zincblende indium antimonide / DFT (PBE) / density 5.444 g/cm³ / mean distance to the nearest neighbour 2.862 Å / lattice constant a 6.609 Å / mean distance from the In site to its 4 nearest neighbours 2.862 Å [expt.: density 5.789 g/cm³ (cubic, single crystal, 298 K), a = 6.478 Å (300 K)]